First-principles data

formula & symmetry & system & functional & remark & result & observed \\
\hline
Mg2IrAg & Fm-3m, no. 225 & - & r²SCAN & - & net moment 0.00 μB/atom & - \\
PH2F3 & P1 & - & HSE06 & - & calculated band gap 7.96 eV & - \\
AgFe3O6 & P6_3/mcm, no. 193 & - & r2SCAN+U & the magnetic order is undecided & net moment 0.70 μB/atom & - \\
Cu7Sb2S9 & C2, no. 5 & - & PBE & - & density 4.57 g/cm³; energy above competing phases -1 meV/atom; cohesive energy 3.43 eV/atom; states at Fermi level 0.33 per eV per atom & - \\
brannerite-type thorium titanate & - & - & DD-r2SCANH with spin-orbit coupling & - & excess of the least direct gap over the band gap by DD-r2SCANH 0.24 eV & - \\
CoNbCl6 & Fdd2 & - & PBE & - & energy of formation -1.07 eV/atom & - \\
K5AgBi2 & P6_3/mmc, no. 194 & - & PET-MAD, harmonic (on a structure that the potential relaxed and DFT didn't) & - & lowest optical phonon at Γ (negative if imaginary) by a learned potential -6 cm⁻¹; highest phonon at Γ without the LO shift by a learned potential 177 cm⁻¹; lowest phonon among the waves that double the cell (negative if imaginary) by a learned potential -18 cm⁻¹; most imaginary phonon (negative, or 0 if there is none) by a learned potential -18 cm⁻¹; top of the phonon spectrum by a learned potential 177 cm⁻¹ & - \\
Fe7RhH & Cm, no. 8 & - & r²SCAN & - & density 8.25 g/cm³; energy above competing phases 22 meV/atom; cohesive energy 4.54 eV/atom; states at Fermi level 0.31 per eV per atom & - \\
Na2CdS2 & P21/c & - & r2SCAN+rVV10 & - & density 3.17 g/cm³; energy above competing phases 59 meV/atom; cohesive energy 3.00 eV/atom & - \\
LiBaSF & P4/nmm & - & an optimally tuned hybrid (PBE-based, with a spin-orbit correction) & - & calculated excess of the least direct gap over the band gap, by the optimally tuned hybrid 0.00 eV & - \\
Sc4MgZrSi4 & P4/m, no. 83 & - & r²SCAN & - & volume 19.0 Å³/atom & - \\
Sr2SbI & I4_1/amd, no. 141 & - & r2SCAN+rVV10 & - & energy of formation -1.57 eV/atom & - \\
ZnNiGe2O6 & C2/c, no. 15 & - & r2SCAN+U & - & largest atomic moment 1.71 μB; magnetisation 0.00 T; lead of parallel spins over the best other order -2 meV per magnetic atom & - \\
Ca5Mn4O10 & C2, no. 5 & - & r2SCAN+U & - & largest atomic moment 4.23 μB; magnetisation 0.00 T; lead of parallel spins over the best other order -22.7 meV per magnetic atom & - \\
TiAs & P63/mmc & - & derived from the RPA on formation and cohesion (on PBEsol's orbitals) & - & formation energy of a compound per As atom by the RPA -1.95 eV & - \\
LiLa(CN2)2 & P2_1/m, no. 11 & - & r²SCAN & - & energy of formation -0.86 eV/atom & - \\
SmMgPt & P-62m & - & PBE & - & density 9.17 g/cm³; energy above competing phases -100 meV/atom; states at Fermi level 0.84 per eV per atom & - \\
TlAlSe2 & I4/mcm, no. 140 & - & r2SCAN+rVV10 & - & net moment 0.00 μB/atom & - \\
Na2BeGeO4 & Pc, no. 7 & - & PBE & - & net moment 0.00 μB/atom & - \\
Hf2NiPt & P2_1/m, no. 11 & no spin & r²SCAN & - & energy of formation -0.82 eV/atom & - \\
AgHgF8 & P-1, no. 2 & - & PBE & - & energy of formation -0.84 eV/atom & - \\
K3PbF7 & Cm & - & HSE06 & - & calculated least direct gap 5.09 eV & - \\
MoAu2 & Immm, no. 71 & - & r²SCAN & - & net moment 0.00 μB/atom & - \\
RbVCl3 & P6_3/mmc, no. 194 & element: V & r2SCAN+U (U by linear response) & - & band gap by r2SCAN with its own U alone 5.85 eV & - \\
KMgBi & P4/nmm, no. 129 & - & r2SCAN+rVV10 & - & bulk modulus 24 GPa & - \\
CsKAgSb & Pnma, no. 62 & - & HSE06 & - & calculated band gap 1.45 eV & - \\
nickel(III) oxide (Ni2O3) & R-3c, no. 167 & - & r2SCAN+U & - & density 5.71 g/cm³ & Ni2O3 (phase not stated): density = 4.83 g/cm³ \\
LaCo3B2 & Cmcm, no. 63 & - & r²SCAN & - & volume 12.9 Å³/atom & - \\
ScRh3B & Pmmm & - & PBEsol & - & energy of formation -0.70 eV/atom & - \\
SiHTe & R-3, no. 148 & - & r²SCAN & - & energy of formation -0.04 eV/atom & - \\
BaAlSi & P-6m2 & - & r²SCAN & - & density 3.82 g/cm³; energy above competing phases -35 meV/atom; cohesive energy 3.90 eV/atom; states at Fermi level 0.46 per eV per atom & - \\
ScCrO4 & I41/amd & - & r²SCAN & - & energy of formation -2.69 eV/atom & - \\